DFT results

DD-RSH-CAM gives the argon interstitial (Ar_i) in Al7BN8 (Cm, no. 8) (chemically ordered alloy) (remark: the carriers may be the host's own; a lower state may be missing; this method missed its lab check) a q_max (stable charge states) of 4 e and a lowest stable charge state of -2 e.